Computed values

r2SCAN meta-GGA predicts that a neutral O vacancy (5-fold site) in LaCuO₃ (#74) (supercell size: 40 atoms) has a density of states N(E) averaged over approximately EF ± 0.4 eV of 0.235 states/eV per atom.